When N_2O≡Si dangling bond near the Si(001)/Si4O5N2 interface (4.1 Å into the amorphous Si4O5N2 from interface 1, total charge 0, reaction: Si-H + HF → Si-F + H2) is calculated with HSE (remark: one path at one site in one model; an end point may not be fully relaxed; the path dips below its end; the products have a lower arrangement; not checked against measurements), the E_final − [E(isolated neutral passivated site) + E(HF, gas)] is -0.89 eV. We ran r²SCAN+rVV10 on an As DB [one Al, one Ga, one In back-bonded] near the Al2O3/As-terminated In0.5Ga0.5As(001) interface (1.0 Å into the In0.5Ga0.5As from interface 2, the lower As-terminated (001) face of In0.5Ga0.5As against Al2O3, total charge 0, reaction: As-H + HF → As-F + H2) (remark: one path at one site in one model; an end point may not be fully relaxed; not checked against measurements) and found that its E_final − [E(isolated neutral passivated site) + E(HF, gas)] is 0.60 eV and its ΔE of reaction, isolated reactants to isolated products is 0.24 eV. When a Ga dangling bond (backed by three N) near the interface of Si3N4 on the polar faces of Al0.25Ga0.75N (0.6 Å into the Al0.25Ga0.75N from interface 1, the metal face, (0001), of Al0.25Ga0.75N against Si3N4, total charge 0, reaction: Ga-H + HF → Ga-F + H2) is calculated with RPBE (remark: one path at one site in one model; the bonds that change differ from those named; not checked against measurements), the E_final − [E(isolated neutral passivated site) + E(HF, gas)] is 0.16 eV and the ΔE of reaction, isolated reactants to isolated products is -1.07 eV. When a Si dangling bond (backed by two Si and one Ge, a centre of the Pb family) near the interface of SiO2 on Si0.75Ge0.25(001) strained to Si (0.9 Å into the Si0.75Ge0.25 from interface 1, total charge 0, reaction: Si-H + HF → Si-F + H2) is calculated with r²SCAN (remark: one path at one site in one model; the products have a lower arrangement; not checked against measurements), the E_final − [E(isolated neutral passivated site) + E(HF, gas)] is -0.80 eV. When a dangling bond of N3≡Ga• type near the Al0.25Ga0.75N(0001)/Al2O3 interface (0.9 Å into the Al0.25Ga0.75N from interface 1, the Ga face, (0001), of Al0.25Ga0.75N against Al2O3, total charge 0, reaction: Ga-H + HF → Ga-F + H2) is calculated with HSE (remark: one path at one site in one model; an end point may not be fully relaxed; the products have a lower arrangement; not checked against measurements), the E_final − [E(isolated neutral passivated site) + E(HF, gas)] is 0.14 eV. When an As_2O≡Ga• centre near the interface of Al2O3 on Ga-terminated GaAs(001) (0.8 Å into the GaAs from interface 1, the upper cation-terminated (001) face of GaAs against Al2O3, total charge 0, reaction: Ga-H + HF → Ga-F + H2) is calculated with RPBE (remark: one path at one site in one model; the products have a lower arrangement; not checked against measurements), the E_final − [E(isolated neutral passivated site) + E(HF, gas)] is 0.21 eV. We ran HSE on a Si dangling bond (backed by three Si, a centre of the Pb family) near the interface of Si2N2O on Si(001) (0.8 Å into the Si from interface 1, total charge 0, reaction: Si-H + HF → Si-F + H2) (remark: one path at one site in one model; an end point may not be fully relaxed; not checked against measurements) and found that its E_final − [E(isolated neutral passivated site) + E(HF, gas)] is -0.05 eV and its ΔE of reaction, isolated reactants to isolated products is -0.69 eV.